First-principles data

| Compound | System | Functional | Remark | Result |
|---|---|---|---|---|
| rearranged form of bare monoclinic HfO2(001), then modified (added HCl: 0.9 per nm²) | recoil ejection of HfCl from the surface, Hf at z_top − 1.97 Å (z_top = highest atom), HfCl kicked as one unit along the outward normal with its shared ligands, bonded to the surface via 5 Hf-O and 1 Cl-Hf, A = 1.06 nm², T = 0 K, 18.75 eV recoil, single trajectory | r²SCAN molecular dynamics | - | potential energy gained by the system at time 13.3 fs 1.52 eV; potential energy gained by the system at time 26.8 fs 3.33 eV; potential energy gained by the system at time 40.3 fs 4.79 eV; potential energy gained by the system at time 55.3 fs 6.18 eV; potential energy gained by the system at time 71.8 fs 7.14 eV; potential energy gained by the system at time 91.3 fs 8.83 eV |
| gas-phase dissociative ionization e⁻ + MnCp(CO)(SMe2) → MnCp(CO)⁺ + Me2S + 2 e⁻ | - | PBE0-D3(BJ)//ωB97X-D3(BJ) | not checked against measurements | thermodynamic energy threshold E_thr at 0 K 6.85 eV |
| zinc-blende GaP | N_P-V_Ga pair, charge state -1, S = 1, approximately C_3v symmetry | PBEsol on HSE06 geometries | such values missed their lab check; not corrected for spin contamination | axial ZFS DSS from the spin-spin interaction alone 727 MHz; absolute value of the rhombic ZFS parameter E (spin-spin part) 0.00 MHz |
| polar o-Hf0.75Zr0.25O2 with 6.25% of the cations replaced by Ti | σ = 0, Hf23Zr7Ti2O64 SQS (one configuration), homogeneous P reversal through P4_2/nmc | DFT-PBEsol | not checked against measurements | ΔEsw (switching barrier) 64.4 meV per formula unit; energy of the switched state referenced to the as-built state, dopants staying on the same sites 1.4 meV per formula unit; spontaneous polarization Ps (half the switched charge along c) 54.6 μC/cm² |